DFT results

K2SrPbF8 (space group P2/m) by r²SCAN => mean Bader effective charge Q_B of K 0.90 e, mean Bader effective charge Q_B of Sr 1.73 e, mean Bader effective charge Q_B of Pb 2.50 e, mean Bader effective charge Q_B of F -0.75 e
LaAg2 (space group Imma) by r²SCAN => electronic density of states at the Fermi level N(E_F) 0.80 per eV per atom
Sr2InRuO6 (space group C2/m) by r2SCAN shifted to the HSE06 gap => static refractive index n(0) 2.26, ion-clamped dielectric constant 5.11, refractive index n (λ = 589 nm) 2.41, Δn (long-wavelength limit) 0.019, Δn at 589 nm 0.039, lowest photon energy with direct absorption coefficient α_dir ≥ 1 μm⁻¹ 2.74 eV
Cu2NiTaO6 (space group P1) by r2SCAN+U => distance to the convex hull 85 meV/atom, density 7.43 g/cc, energy of formation including the spin-orbit interaction -1.643 eV/atom